Calculated properties

gaseous PN (name: phosphorus mononitride) was studied in binary-encounter-Bethe (BEB) theory on G0W0 levels//ωB97X-D3(BJ) (remark: not checked against measurements), where its total electron-impact ionization cross section at 15 eV equals 0.685 Å², its total electron-impact ionization cross section at 20 eV equals 1.89 Å², its total electron-impact ionization cross section at 30 eV equals 3.51 Å², its total electron-impact ionization cross section at 50 eV equals 4.77 Å², its total electron-impact ionization cross section at 70 eV equals 4.99 Å² and its total electron-impact ionization cross section at 100 eV equals 4.81 Å².
an extra Mo atom in borophosphosilicate glass with three B and two P to 14 Si (charge +1, mean over cells) was studied in r2SCAN meta-GGA (remark: the glass is a bond-switching model; an electronic state is unsure), where its Bader charge of Mo (at the transition state of migration) equals 1.32 e, its net spin moment (at the transition state of migration) equals 4 μB, its distance from Mo to its nearest atom (at the transition state of migration) equals 1.96 Å and its strain energy of the glass (at the transition state of migration) equals 4.63 eV.
the bond-breaking step that turns adsorbed CH3CH2CH2 into adsorbed CH3CH2CH plus hydrogen adatom on Si/Ti-terminated Ti5Si3(0001) was studied in harmonic transition-state theory on RPBE//rev-vdW-DF2 (remark: the program warned about an electronic state; the barrier may be too low, as DFT didn't follow the whole path), where its log10 of the forward rate constant in s⁻¹ (200 °C) equals 3.0, its log10 of the forward rate constant in s⁻¹ (300 °C) equals 4.8, its log10 of the forward rate constant in s⁻¹ (400 °C) equals 6.1 and its log10 of the backward rate constant in s⁻¹ (300 °C, per site at unit coverages) equals -1.5.
an MFM capacitor at V = 0 (film: Pca21 HfO2 (111), both electrodes: Ru (0001)) (6 cation planes thick, hcp Ru strained to fit the film, abrupt single-domain model, polarization counted from cubic fluorite, with 1 O added for each outermost cation at its top interface, polarized toward the top interface) was studied in PBEsol on r2SCAN+rVV10 geometries (remark: not checked against measurements), where its shift of the top interface's electron barrier from the stoichiometric interface's equals 0.64 eV.
Within HSE06 hybrid DFT, an As dopant on a Zn site (As_Zn) in ordered ZnSe0.25S0.75 in P-43m (atomically ordered alloy) (remark: a charge may not be stable; the host's gap may be too narrow) is found to have a transition level above valence band (+3/+2) of 0.06 eV, a transition level below conduction band (+3/+2) of 2.97 eV, a transition level above valence band (+2/+1) of 0.25 eV and a transition level below conduction band (+2/+1) of 2.78 eV.
Within HSE06 ΔSCF on r2SCAN+rVV10 geometries, a C atom (in a molecule with no bond to the surface; bonded to 2 C and Si) of intact adsorbed SiPh(OMe)3 on β-Si3N4(0001) surface with 6.0 NH2 and 6.0 NH groups per nm² (adsorbate coverage of 0.67 per nm²) (remark: not checked against measurements; less sure, as electrons probably drifted into a level that the hole pulls down) is found to have a core-level C 1s binding-energy shift (relative to C bonded to 2 C and Si in gaseous SiPh(OMe)3) of -0.71 eV.
Within r2SCAN+rVV10//rev-vdW-DF2, CH2 on Cl-precovered Ru(0001) (5.9 Cl/nm²) (lateral cell area: 1.02 nm²) (remark: the same calculation in rev-vdW-DF2 missed its lab check on clean surfaces) is found to have a formation energy (against CH4(g) and H2(g)) of 0.73 eV and a change in adsorption energy from the clean surface (positive if weaker) of 0.36 eV.
Within r2SCAN molecular dynamics, one impact of a neutral 25 eV He atom on Si(100)-(2×1):Br with one Br per dimer Si atom (polar angle 0°, aim 0.1 Å from highest Si, trajectory clearing Br at 2.1 Å above the top by 0.77 Å and Si at the top by 0.10 Å, T_slab = 0 K, depth origin at the host's highest atom, positive downward) (remark: one trajectory, not a mean) is found to have a kinetic energy of the slab (at 0.4 fs) of 0.00 eV, a kinetic energy of the slab (at 2.2 fs) of 0.00 eV, a kinetic energy of the slab (at 4.1 fs) of 0.00 eV, a kinetic energy of the slab (at 6.2 fs) of 0.06 eV, a kinetic energy of the slab (at 7.7 fs) of 0.32 eV and a kinetic energy of the slab (at 8.8 fs) of 0.72 eV.